First-principles data

Task: estimate the ωB97X-V result for the NiCl2 + Si2H6 → Ni(SiH3)Cl + SiH3Cl silylation transition state in the gas phase (triplet path).
Answer: r(Ni–Cl) for the bond being broken 2.34 angstrom, Mayer bond order for the Ni-Cl bond being cleaved 0.51, d(Si–Si) of the breaking bond 2.64 angstrom, Mayer bond order for the silicon–silicon bond being cleaved 0.48, distance between the Ni and Si atoms of the bond being made 2.45 angstrom and Mayer bond order between the bond-forming Ni and Si atoms 0.54

Q: What does LAK on r2SCAN geometries give for an O atom (bonded to 1 In, 1 Ga and 1 Zn; 3.42 Å from the defect) at interstitial H (charge -1; as a hydroxyl; nearest metals Ga at 2.5 Å, Ga at 2.7 Å, In at 2.7 Å, Ga at 3.3 Å and Zn at 3.3 Å) in amorphous InGaZnO4 of low density (5.24 g/cm³) (remark: such values missed their lab check; a learned potential made the glass; metals trap two of the electrons, and in HSE06 such forms are almost never as stable as charge +1; includes a lasting rearrangement of the glass)?
A: The ¹⁷O quadrupole coupling C_Q (eQV_zz/h) is 6.40 MHz.